First-principles data

We ran DD-r²SCAN on magnesium on the aluminum site next to a hydrogen interstitial in θ-aluminum(III) oxide (No. 12) (in its lowest form at each charge) (remark: not checked against measurements) and found that its relaxation volume (charge +1, Fermi level at the valence band top) is 8.1 Å³ and its relaxation volume (charge +1, Fermi level at the conduction band bottom) is 15.3 Å³. We ran optB88-vdW//rev-vdW-DF2 on the step in which adsorbed MoO2Br2 and adsorbed SiH3 react to give adsorbed MoO2Br and adsorbed SiH3Br on Si-terminated Mo3Si(110) (remark: the same calculation in rev-vdW-DF2 missed its lab check; close to its periodic image, so may depend on the cell's size; a lower path, on which other bonds change too, may exist) and found that its activation barrier from the separately adsorbed reactants is 0.86 eV. When a neutral Mn atom interacting with a neutral Rh atom in vacuum (lowest electronic state found, classical scattering by the repulsive part of the potential, by centre-of-mass energy) is calculated with scalar-relativistic CCSD(T) (remark: not checked against measurements; less sure, as one determinant describes the pair poorly), the momentum-transfer cross section (at 100 eV) is 3.69 Å², the momentum-transfer cross section (at 300 eV) is 2.39 Å², the momentum-transfer cross section (at 1000 eV) is 1.36 Å² and the momentum-transfer cross section (at 3000 eV) is 0.728 Å². We ran DFT (PBEsol) on Co substituting for Ru at the basal ⟨a⟩ edge dislocation in elemental ruthenium (Ru) (No. 194) (Burgers vector 1/3⟨11-20⟩, line along ⟨1-100⟩, glide plane (0001), one defect per 9.3 Å of line) (remark: the same calculation in r2SCAN missed its lab check in other metals) and found that its binding energy to the dislocation (positive if they attract) is 0.74 eV. We ran RPBE-D3//r²SCAN+rVV10 on NH3 adsorbed on hydroxylated anatase TiO2(001), with 4.7 terminal OH per nm² (coverage 0.78 per nm², reacted: NH4 (with H from the surface, unbound)) (remark: not checked against measurements; the real surface's reconstruction is left out; other products may be lower) and found that its reactive adsorption energy from the gas (negative if exothermic) is -0.87 eV. We ran r²SCAN+rVV10 on arsenic on the cadmium site in wurtzite cadmium monosulfide (No. 186) and found that its Bader charge of the As atom (defect charge +3) is 1.20 e, its Bader charge of the As atom (defect charge +2) is 0.99 e, its Bader charge of the As atom (defect charge +1) is 0.93 e and its Bader charge of the As atom (defect charge 0) is 0.63 e. When gaseous WHF2 (name: difluorohydridotungsten) is calculated with r²SCAN-D4//ωB97X-D3(BJ) (remark: a ground state's spin is unsure), the electronic energy of the doublet relative to the quartet is 0.14 eV. When the reaction BO* → B* + O* on Al-terminated γ-TiAl(110) is calculated with optB88-vdW//rev-vdW-DF2 (remark: the same calculation in rev-vdW-DF2 missed its lab check), the activation barrier from the adsorbed reactant is 0.88 eV.